compound	symmetry	case	theory	remark	lattice contribution to the thermal conductivity at 200 K [W/(m·K)]	lattice contribution to the thermal conductivity at 400 K [W/(m·K)]	lattice contribution to the thermal conductivity at 600 K [W/(m·K)]
cubic GaP	-	interstitial arsenic, q = -1, defect density 1×10²⁰ cm⁻³, without phonon-carrier scattering	r²SCAN + T-matrix and Boltzmann transport	this method missed its lab check on dopants that give free carriers; the defect's scattering is probably a little low	31.6	19.0	14.2
wurtzite ZnO	P63mc	Co on Zn's site, neutral, 3 unpaired electrons, 1e20 defects/cm³, averaged over directions	HSE06 (partly with r²SCAN force constants) + T-matrix and Boltzmann transport	the same calculation in r2SCAN missed its lab check; leaves out scattering by the defect's spin or reorientation; the change in the bonds probably reaches beyond the atoms calculated	93.2	36.8	21.8
cubic AlSb	-	carbon substitutional on aluminum, q = -1, defect density 1×10²⁰ cm⁻³, without phonon-carrier scattering	r²SCAN + T-matrix and Boltzmann transport	this method missed its lab check on dopants that give free carriers; the defect's scattering is probably a little low	42.3	25.4	17.7
4H-CSi	-	aluminum substitutional on carbon, 4H, h-site C, charge +4, 1 unpaired electron, Al relaxed away from the site like an interstitial beside a vacancy, defect density 1e20 cm⁻³, without free-carrier scattering, averaged over crystal directions	HSE06 (partly with r²SCAN force constants) + T-matrix and Boltzmann transport	the same calculation in r2SCAN missed its lab check on dopants that give free carriers; the defect's scattering is probably a little low; leaves out scattering by the defect's spin or reorientation; rough, as its electronic state depends on the k-points	185	97.9	72.0
rutile GeO2	-	interstitial aluminum, +3 charge state, 1 × 10²⁰ defects per cm³, excluding scattering by free carriers, isotropic average	PBEsol (partly with r²SCAN force constants) + T-matrix and Boltzmann transport	the same calculation in r2SCAN missed its lab check on dopants that give free carriers; the defect's scattering is probably a little low	39.5	21.5	15.1
diamond-cubic Ge	Fd-3m, #227	interstitial cobalt, charge state +1, 2 unpaired electrons, free-carrier scattering neglected, defect concentration 1 × 10²⁰ cm⁻³	r²SCAN + T-matrix and Boltzmann transport	this method missed its lab check on dopants that give free carriers; leaves out scattering by the defect's spin or reorientation	68.5	35.6	24.0
GaInO4Zn	R3m, #160	manganese substitutional on zinc, ordered structure, charge state +3, 2 unpaired electrons, phonon-carrier scattering neglected, defect concentration 1×10²⁰ cm⁻³, directionally averaged	HSE06 (partly with r²SCAN force constants) + T-matrix and Boltzmann transport	the same calculation in r2SCAN missed its lab check on dopants that give free carriers; the defect's scattering is probably a little low; leaves out scattering by the defect's spin or reorientation; the real, disordered material conducts heat much less well	24.1	12.1	8.31
zinc-blende BN	-	interstitial tungsten, charge state 0, 1×10²⁰ defects per cm³	PBEsol (partly with r²SCAN force constants) + T-matrix and Boltzmann transport	the same calculation in r2SCAN missed its lab check; from a small supercell, whose images affect the defect strongly	193	147	143